At the DFT (PBEsol) level, Zn_Al (q = 0) (6-fold site) in Y3Zn2Al7 (R-3m) (periodic cell with 48 atoms) shows a density of states N(E) averaged over approximately EF ± 0.4 eV of 0.344 states/eV per atom.
At the WC level, gold (Im-3m) shows a density of states N(E) averaged over approximately EF ± 0.4 eV of 0.247 states/eV per atom.
At the DFT (PBEsol) level, Bi_i (q = 0) in In10Sn4Bi (I4/m) (periodic cell with 30 atoms) shows a density of states N(E) averaged over approximately EF ± 0.4 eV of 0.493 states/eV per atom.
At the hybrid DFT (HSE06) level, La6Ni6Au6Sn11Sb (Cmm2) shows a density of states N(E) averaged over approximately EF ± 0.4 eV of 0.319 states/eV per atom.
At the DFT (r2SCAN) level, Cr3Si-type triniobium aluminide shows a density of states N(E) averaged over approximately EF ± 0.4 eV of 1.209 states/eV per atom.
At the HSEsol level, ordered InTe0.5Se0.5 (R-3m) shows a density of states N(E) averaged over approximately EF ± 0.4 eV of 0.424 states/eV per atom.
At the MS0 level, Be_Pt in PtCoO2 (R-3m) (1/7 substitution) shows a density of states N(E) averaged over approximately EF ± 0.4 eV of 0.101 states/eV per atom.
According to r²SCAN+D3(BJ), In_Zn in MgZnGa (P-6m2) (1/12 substitution) has a density of states N(E) averaged over approximately EF ± 0.4 eV of 0.259 states/eV per atom.
According to DFT (r2SCAN), Au6CuAgSn6 (R3) has a density of states N(E) averaged over approximately EF ± 0.4 eV of 0.337 states/eV per atom and a formation energy referenced to the R-3 phases of Au3AgSn3 and Au3CuSn3 of 0.825 meV atom⁻¹.
At the DFT (r2SCAN) level, Ca4LaSe5 (I4/mmm) shows a density of states N(E) averaged over approximately EF ± 0.4 eV of 0.189 states/eV per atom.
According to HSEsol, Ge_Al (next to 6 Al and 6 V) in V2Al3 (P4/m) (1/18 substitution) has a density of states N(E) averaged over approximately EF ± 0.4 eV of 0.433 states/eV per atom.
According to TM, Y2HfZrN4 (P2/m) (remark: doubtful) has a density of states N(E) averaged over approximately EF ± 0.4 eV of 0.268 states/eV per atom.